vdW-DF2 run on benzotriazole adsorbed on bare NiSi(010), in the setting Pnma, whose b is the shortest axis, adsorbed as the whole molecule, 0.89 per square nanometre (remark: the thin slab distorts; the surface is metastable, as it has a lower form) finished: closest bonding distance of adsorbate N to surface Si = 1.82 angstrom
r2SCAN+rVV10 run on SiH(NMe2)3 adsorbed on dried amorphous SiO2, with strained, exposed Si and 1.4 free OH per nm², adsorbed as the whole molecule, 0.69 per square nanometre (remark: one small patch, and a learned potential made the glass; the surface is metastable, as it has a lower form; at best metastable, as a reacted form is lower in r2SCAN+rVV10) finished: closest bonding distance of adsorbate N to surface Si = 1.95 angstrom, largest change in Si-N bond length on adsorption = 0.151 angstrom, largest change in C-N bond length on adsorption = 0.066 angstrom, largest change in Si-H bond length on adsorption = -0.027 angstrom
r2SCAN+rVV10 run on trisilylamine adsorbed on bare Si(100), with buckled dimers (p(2×2)), adsorbed as the whole molecule, 0.85 per square nanometre (remark: at best metastable, as a reacted form is lower in r2SCAN+rVV10) finished: closest bonding distance of adsorbate N to surface Si = 1.96 angstrom, largest change in Si-N bond length on adsorption = 0.130 angstrom, largest change in Si-H bond length on adsorption = -0.016 angstrom
r2SCAN+rVV10 run on tBuNH2 adsorbed on bare CoSi2(111), ending in a Si-Co-Si trilayer, adsorbed as the whole molecule, 0.91 per square nanometre finished: closest bonding distance of adsorbate N to surface Si = 1.97 angstrom, largest change in C-N bond length on adsorption = 0.048 angstrom, largest C-C bond length change upon adsorption = -0.016 angstrom, largest change in N-H bond length on adsorption = 0.010 angstrom
rev-vdW-DF2 run on SiH3N(CH3)2 adsorbed on Si-terminated MnP-type RhSi(011) (axes b < a < c) (remark: some starts fell apart, so it may be short-lived) finished: shortest interfacial N–Si bond, adsorbate N to surface Si = 1.94 angstrom, shortest interfacial Si–Rh bond, adsorbate Si to surface Rh = 2.36 angstrom, shortest Si_ads–Si_surf distance = 2.81 angstrom, shortest interfacial H–Rh bond, adsorbate H to surface Rh = 1.67 angstrom, intra-adsorbate C–N bond length = 1.49 angstrom, intra-adsorbate N–Si bond length = 1.90 angstrom